Calculated properties

1. amorphous In-Zn oxide (In:Zn = 2:1), O atom (bonded to 1 In and 3 Zn; 3.19 Å from the defect) at interstitial H (charge -1; as a hydroxyl; nearest metals In at 2.4 Å, In at 2.6 Å, Zn at 2.7 Å, Zn at 2.7 Å and In at 2.8 Å): LAK on r²SCAN geometries (remark: such values missed their lab check; a learned potential made the glass; it may ionize in a larger cell; metals trap two of the electrons, and in HSE06 such forms are almost never as stable as charge +1) quadrupole coupling C_Q of ¹⁷O 1.36 MHz
2. HfC in Fm-3m, no. 225, Li diffusing by the vacancy mechanism, substituting for Hf, as a complex with a vacant Hf site: RPBE on r²SCAN geometries (remark: not checked against measurements) solute-vacancy binding energy (positive if they attract) 2.45 eV